Simulation summary

| Formula | Space group | Functional | Remark | Formation enthalpy [eV/atom] |
|---|---|---|---|---|
| BeZn3Se4 | #215 | DFT (r2SCAN) | - | -0.85 |
| spinel CuCr2Se4 | - | DFT (r2SCAN) | doubtful: it includes the strain energy of another functional's geometry | -0.70 |